DFT results

Formula	Space group	Case	Method	Remark	Result
hafnium tantalum vanadium germanide HfTaV2Ge2	P4mm, No. 99	-	r2SCAN	-	basal-plane ρe-ph at 300 K 20.08 μΩ cm; phonon-limited resistivity along the c axis at 300 K 53.09 μΩ cm; λ 0.268; average distance an electron travels between collisions at 300 K 8.169 nm
strontium gold arsenide SrAu2As2	I4/mmm, No. 139	-	PBEsol	-	mean density of states in a window of roughly ±0.2 eV centred on EF 0.337 states/eV per atom
CoMn	Pm-3m	-	r²SCAN+SOC	-	mean density of states in a window of roughly ±0.2 eV centred on EF 0.767 states/eV per atom; maximum site-projected spin moment 3.099 μ_B; magnitude of the largest atomic orbital magnetic moment 0.022 μ_B
Au2N2C2SO	Pm, No. 6	-	r²SCAN+D4	-	calculated band gap Eg 2.12 eV
Na3HF2	P-3m1, No. 164	-	RPA@r²SCAN	-	ΔHf -2.08 eV/atom
Y4Te3Se2S2	C2, No. 5	-	MACE-MPA-0 (machine-learned potential)	doubtful: the cell and its end members may not have kept one structure	mixing energy relative to Y4Te3S4 and Y4Te3Se4 in the C2/m structure 14.17 meV/atom
Cu2HgGeS2Te2	C2, No. 5	+2% isotropic strain within the (010) plane	vdW-DF2	-	energy relative to the unstrained structure 2.808 meV/atom; mean biaxial stress (tension positive) 0.829 GPa
magnesium tin chloride MgSnCl6	R-3, No. 148	-	r2SCAN	-	mass density 3.102 g/cm3; average nearest-neighbor distance 2.468 Å; lattice constant a 6.229 Å; unit-cell parameter c 17.00 Å; mean Cl-site bond distance (CN = 2) 2.493 Å
HgHfPd intermetallic	P4/nmm, No. 129	-	r2SCAN	-	mean density of states in a window of roughly ±0.2 eV centred on EF 0.478 states/eV per atom
Cu2HgGeTe2SSe	Cm, No. 8	+2.4% [001] uniaxial strain	PET-MAD-S 1.6 (machine-learned potential)	without LO-TO splitting	highest optical phonon frequency at Γ 288 cm⁻¹
Hf3Se2S3Te	P1, No. 1	-	rev-vdW-DF2	-	ΔHf -1.50 eV/atom
RbCdIrBr5Cl	P1	-	HSE06	-	ΔHf -1.06 eV/atom